DFT results

Zr4Ru3Cu in Pmmm; r²SCAN; σ_abs/V for a small spherical nanoparticle in water at λ = 400–700 nm 13 μm²/μm³; σ_abs/V for a small spherical nanoparticle in water at λ = 700–1350 nm 4.1 μm²/μm³
CuP4 in P21/c; r²SCAN; σ_abs/V for a small spherical nanoparticle in water at λ = 400–700 nm 9.3 μm²/μm³; σ_abs/V for a small spherical nanoparticle in water at λ = 700–1350 nm 8.5 μm²/μm³
Au7GaGe2 in Cmmm; r²SCAN; σ_abs/V for a small spherical nanoparticle in water at λ = 400–700 nm 16 μm²/μm³; σ_abs/V for a small spherical nanoparticle in water at λ = 700–1350 nm 4.2 μm²/μm³
Y8SiSe3S3 in R-3m; r²SCAN; σ_abs/V for a small spherical nanoparticle in water at λ = 400–700 nm 30 μm²/μm³; σ_abs/V for a small spherical nanoparticle in water at λ = 700–1350 nm 11 μm²/μm³
MgPtAl2 in Cmcm; r²SCAN; σ_abs/V for a small spherical nanoparticle in water at λ = 400–700 nm 20 μm²/μm³; σ_abs/V for a small spherical nanoparticle in water at λ = 700–1350 nm 4.1 μm²/μm³
CoPt3 in Pm-3m; r²SCAN; σ_abs/V for a small spherical nanoparticle in water at λ = 400–700 nm 11 μm²/μm³; σ_abs/V for a small spherical nanoparticle in water at λ = 700–1350 nm 3.3 μm²/μm³
Y4RhIn3 in P4/mmm; r²SCAN; σ_abs/V for a small spherical nanoparticle in water at λ = 400–700 nm 17 μm²/μm³; σ_abs/V for a small spherical nanoparticle in water at λ = 700–1350 nm 6.4 μm²/μm³
Pt12Zn3Ge in P4/mmm; r²SCAN; σ_abs/V for a small spherical nanoparticle in water at λ = 400–700 nm 11 μm²/μm³; σ_abs/V for a small spherical nanoparticle in water at λ = 700–1350 nm 4.2 μm²/μm³
Ta5W4Zn in P4/mmm; r²SCAN; σ_abs/V for a small spherical nanoparticle in water at λ = 400–700 nm 12 μm²/μm³; σ_abs/V for a small spherical nanoparticle in water at λ = 700–1350 nm 4.5 μm²/μm³
Pt6Cu5P in C2/m; r²SCAN; σ_abs/V for a small spherical nanoparticle in water at λ = 400–700 nm 16 μm²/μm³; σ_abs/V for a small spherical nanoparticle in water at λ = 700–1350 nm 5.0 μm²/μm³
FePdSi in P4/nmm; r²SCAN; σ_abs/V for a small spherical nanoparticle in water at λ = 400–700 nm 16 μm²/μm³; σ_abs/V for a small spherical nanoparticle in water at λ = 700–1350 nm 5.2 μm²/μm³
AgPd2Te2 in C2/m; r²SCAN; σ_abs/V for a small spherical nanoparticle in water at λ = 400–700 nm 30 μm²/μm³; σ_abs/V for a small spherical nanoparticle in water at λ = 700–1350 nm 5.7 μm²/μm³
RuPt2Al4 in R-3m; r²SCAN; σ_abs/V for a small spherical nanoparticle in water at λ = 400–700 nm 18 μm²/μm³; σ_abs/V for a small spherical nanoparticle in water at λ = 700–1350 nm 8.1 μm²/μm³
La2IrSn2 in C2/m; r²SCAN; σ_abs/V for a small spherical nanoparticle in water at λ = 400–700 nm 15 μm²/μm³; σ_abs/V for a small spherical nanoparticle in water at λ = 700–1350 nm 6.2 μm²/μm³
NiCu5 in Amm2; r²SCAN; σ_abs/V for a small spherical nanoparticle in water at λ = 400–700 nm 19 μm²/μm³; σ_abs/V for a small spherical nanoparticle in water at λ = 700–1350 nm 3.8 μm²/μm³
Ga2GeSb in I-42d; r2SCAN+rVV10; σ_abs/V for a small spherical nanoparticle in water at λ = 400–700 nm 12 μm²/μm³; σ_abs/V for a small spherical nanoparticle in water at λ = 700–1350 nm 17 μm²/μm³